DFT results

When a neutral Nb antisite on the Ti site (site 2 of 4) in NbTi3C2N2 [Pm, #6] (32-atom cell, μ_i = μ_i(pure element)) is calculated with DFT-r2SCAN, the formation energy is 1.29 eV.

We ran MACE-MPA-0 (machine-learned potential) on a Hg-on-Al substitution in α2-trititanium aluminide (site fraction 1/12) and found that its substitution energy is 1.08 eV.

When In6YLa [P-6m2, #187] is calculated with LAK, the density of states within about 0.4 eV of the Fermi level is 0.353 states/eV per atom.

When the AlCsTe2 (101) surface [I4/mcm, #140] (thickness t = 13.9 Å) is calculated with DFT-PBEsol, the surface energy is 0.28 J/m2.

We ran DFT-r2SCAN on Sr2UCu2S5 [C2/m] (remark: doubtful: it includes the strain energy of another functional's geometry) and found that its formation energy is -1.66 eV/atom.

When tetragonal perovskite NbSrO3 [I4/mcm, #140] is calculated with DFT-HSE06, the density of states within about 0.4 eV of the Fermi level is 0.216 states/eV per atom.

When a neutral Hf-site vacancy (site 1 of 3) in ZrHf5C6 [P-3m1, #164] (36-atom cell, μ_i = μ_i(pure element)) is calculated with DFT-r2SCAN, the formation energy is 10.02 eV.

We ran DFT-r2SCAN on the (11-20) surface of AuAg2In [P-3m1] (9.1 Å film) and found that its work function is 4.28 eV.

We ran DFT-r2SCAN on Mg2AuAl [Fmmm] and found that its volume is 17.7 Å³/atom.

We ran r2SCAN+SOC on a neutral W-site vacancy (next to 1 S and 5 Se) in W2Ta2S3Se5 [Pm, #6] (supercell size: 24 atoms) and found that its density of states within about 0.4 eV of the Fermi level is 0.442 states/eV per atom.

We ran DD-RSH-CAM on a Mg-on-Mo substitution in beta-zinc molybdate (site fraction 1/4) and found that its calculated gap between filled and empty levels is 0.640 eV, its net spin moment of the cell is 4 μB and its largest spin moment on one atom is 0.877 μB.

When the Ni2Pd (10-10) surface [P-3m1, #164] (thickness t = 4.5 Å) is calculated with PBEsol+DMFT, the largest lasting moment of a d shell in the paramagnet is 0.776 μB, the largest instantaneous moment of a d shell is 1.054 μB and the mass enhancement of the quasiparticles is 4.178.

We ran DFT-r2SCAN on the NaRb2P (10-10) surface [P63/mmc, #194] (thickness t = 13.7 Å) and found that its mean distance to the nearest neighbour is 3.060 Å, its distance between the film's outermost nuclei is 13.56 Å and its shortest distance between two atoms is 2.652 Å.

We ran r2SCAN+SOC on Ag2AuSn4 [C2/m] and found that its calculated band gap is 0.00 eV.

We ran r2SCAN+rVV10 on the (110) surface of Ru2NiCu [P4/mmm] (7.2 Å film) and found that its work function is 5.00 eV.

When a neutral Nb-site vacancy in ZnNb3 [Pm-3n, #223] (supercell size: 32 atoms) is calculated with DFT-r2SCAN, the density of states within about 0.4 eV of the Fermi level is 1.077 states/eV per atom.

We ran r2SCAN+D3(BJ) on a neutral Al self-interstitial in Al5In3P8 [R3m, #160] (48-atom cell, μ_i = μ_i(pure element)) (remark: doubtful: it includes the strain energy of another functional's geometry) and found that its formation energy is 3.47 eV.

When a neutral Ag antisite on the Te site (next to 1 Ag and 3 Pt) in Ag3Pt3Te8 [R-3m, #166] (supercell size: 28 atoms) is calculated with DFT-HSE06, the density of states within about 0.4 eV of the Fermi level is 0.429 states/eV per atom.

We ran DFT-HSE06 on a film, in (10-10) orientation, of Cd2Pr (approximately 9 Å thick) and found that its calculated band gap is 0.00 eV.

When C substituting for N (site 2 of 3) in Ca2MoN3 [P-1] (1 in 18) is calculated with r2SCAN+rVV10, the calculated widest gap near the Fermi level is 0.553 eV and the calculated gap between filled and empty levels is 0.445 eV.

We ran DFT-PBEsol on Al2Ba3GeSi [Imm2, #44] and found that its elastic Debye temperature is 232.6 K.

When Ge substituting for Ti in AlB2-type TiB2 [P6/mmm] (1 in 8) is calculated with rMS-RPBEl, the density of states within about 0.4 eV of the Fermi level is 0.220 states/eV per atom.

We ran r2SCAN+rVV10 on an In-on-Sn substitution in SnCdPSb [I212121, #24] (site fraction 1/8) (remark: doubtful: it includes the strain energy of another functional's geometry) and found that its substitution energy is -0.06 eV.

When the Ag2Pt (100) surface [P2/m, #10] (thickness t = 6.9 Å) is calculated with HISS (remark: doubtful: it includes the strain energy of another functional's geometry), the surface energy is 1.00 J/m2.